First-principles data

Nb2CoB4 (No. 12) | r²SCAN | density: 7.27 g/cm³ | cohesive energy: 6.73 eV/atom | states at Fermi level: 0.284 per eV per atom
Ti2CP (No. 194) | r²SCAN | density: 4.57 g/cm³ | energy above competing phases: 20 meV/atom | cohesive energy: 6.22 eV/atom | states at Fermi level: 0.61 per eV per atom
HoMgO3 (No. 62) | r²SCAN | density: 6.88 g/cm³ | energy above competing phases: 234 meV/atom
Hg3GeSeS4 (No. 1) | r²SCAN | density: 6.36 g/cm³ | energy above competing phases: 23 meV/atom | cohesive energy: 2.46 eV/atom
Hg2CdSe2I2 (P-4m2) | r2SCAN+rVV10 | density: 6.51 g/cm³ | energy above competing phases: 43 meV/atom | cohesive energy: 2.00 eV/atom
CsPtBr3 (C2/m) | r2SCAN+rVV10 | density: 5.36 g/cm³ | energy above competing phases: 121 meV/atom | cohesive energy: 3.26 eV/atom
CaBeC (No. 187) | r²SCAN | density: 2.74 g/cm³ | cohesive energy: 4.48 eV/atom | states at Fermi level: 0.163 per eV per atom
YTeCl (No. 59) | r2SCAN+D4 | density: 4.18 g/cm³
LaPdP (No. 194) | optB86b-vdW | density: 7.35 g/cm³ | energy above competing phases: -88 meV/atom | states at Fermi level: 0.18 per eV per atom
1T-tantalum(IV) sulfide | r2SCAN+rVV10 | density: 6.97 g/cm³ | energy above competing phases: 23 meV/atom | cohesive energy: 6.02 eV/atom | states at Fermi level: 0.49 per eV per atom; vs experiment: density 7.16 g/cm³ (1s, x-ray); TaS2 (phase not stated): cohesive energy 5.87 eV per atom
CaLa4ON4 (No. 160) | r2SCAN+rVV10 | density: 6.25 g/cm³ | energy above competing phases: 39 meV/atom | cohesive energy: 6.01 eV/atom
BaTlPbBi (Pmmm) | r2SCAN+rVV10 | density: 9.54 g/cm³ | energy above competing phases: 39 meV/atom | cohesive energy: 3.09 eV/atom | states at Fermi level: 0.40 per eV per atom
TaRuSb (F-43m) | r²SCAN | density: 11.52 g/cm³ | energy above competing phases: -130 meV/atom | cohesive energy: 6.03 eV/atom
CaCu2ThS4 (No. 164) | r²SCAN | density: 5.10 g/cm³ | cohesive energy: 4.89 eV/atom
Ca2AlVO6 (No. 148) | r²SCAN | density: 4.11 g/cm³ | energy above competing phases: 50 meV/atom | cohesive energy: 6.06 eV/atom
CaCuSi (No. 194) | r²SCAN | density: 3.63 g/cm³ | energy above competing phases: 11 meV/atom | cohesive energy: 3.97 eV/atom | states at Fermi level: 0.62 per eV per atom